Simulation summary

Compound  Symmetry  Case  Functional  Result
tetragonal intermetallic Ti2RuNiBi2  I-42d  +1.6% biaxial strain in the (001) plane, other dimensions held  HSE06  mean nearest-neighbour (NN) spacing 2.618 Å; minimum first-shell distance around Bi 2.614 Å; longest Bi–neighbour distance in the first coordination sphere 3.123 Å
CoAgNi5  R3m  on the lattice of CoAgCu5  PBEsol  mean nearest-neighbour (NN) spacing 2.491 Å; ⟨d⟩ from the Ni site to its 12 NNs 2.564 Å
Sr3Sc2Cr2As2O5  I4/mmm  on the lattice of Ba3Sc2Cr2As2O5  PBEsol  mean nearest-neighbour (NN) spacing 2.320 Å; avg. 1NN shell distance (Sr site) 2.847 Å
Fe5PtPd3Ni  P4mm  -1.5% biaxial strain in the (100) plane, other dimensions held  PBEsol  mean nearest-neighbour (NN) spacing 2.560 Å; minimum first-shell distance around Pd 2.605 Å; longest Pd–neighbour distance in the first coordination sphere 2.645 Å